1. Pd10InHgSe2 (space group I4/mmm): LAK (remark: doubtful: it includes the strain energy of another functional's geometry) enthalpy of formation -0.25 eV atom⁻¹
2. CaCu2GaGe (space group Imm2), (010)-oriented surface, 12.2 Å thick film: optB88-vdW (remark: doubtful: it includes the strain energy of another functional's geometry) E_surf 1.20 J m-2
3. Mg3MoN3 (space group Cmcm), germanium atom occupying a nitrogen lattice site (GeN) (site 2 of 2), sublattice concentration 1/12: HSE06 (remark: doubtful: the cells may differ in a second way, such as a distortion that only some of them made, so their differences needn't come from the stated change) calculated widest gap in the density of states around E_F 0.584 eV
4. Co2PtNi2 (space group R-3m): r²SCAN average volume per atom 11.9 Å3/atom
5. CoSn4 (space group Ccce), (110)-oriented surface, 5.4 Å thick film: PBEsol electron work function 4.38 eV
6. chalcopyrite CuBSe2 (space group I-42d), tin atom occupying a copper lattice site (SnCu), sublattice concentration 1/8: r²SCAN calculated widest gap in the density of states around E_F 0.430 eV, calculated E_LUMO − E_HOMO 0.000 eV
7. SrNbIr (space group P4/nmm), zirconium atom occupying a niobium lattice site (ZrNb), sublattice concentration 1/8: rev-vdW-DF2 (remark: doubtful: it includes the strain energy of another functional's geometry) ΔE_sub -0.70 eV
8. Cd4Hf3SnO12 (space group P-1): SevenNet-0 (machine-learned potential) B_0 168 GPa